First-principles data

Within PBEsol on HSE06 geometries, the Si_Hf-Si_Hf complex in HfO2 (Pca21, no. 29) (charge +1, spin 1/2, about C1 symmetry, nucleus: Hf with 7 O at 2.09 to 2.26 Å, 3.71 Å from the atom with the most spin) (remark: a lower, rearranged state exists; the electron may be partly the host's own; the isotropic part lacks core polarization) is found to have an A_iso(¹⁷⁷Hf) of -4.69 MHz and a ¹⁷⁷Hf anisotropic hyperfine parameter b (A∥ = a + 2b) of 0.20 MHz.